Calculated properties

At the r²SCAN+SOC level, a (010) slab of ScTa₂Ru (Immm, #71) (4.5 Å thin film) (remark: doubtful: it includes the strain energy of another functional's geometry) shows a surface energy σ of 2.08 J m⁻².
According to PET-OMat-S (machine-learned potential), Zr₆NiSi₅ (P1̄, #2) (well-separated dopants) has a pair interaction energy (negative = attractive) of 0.155 eV.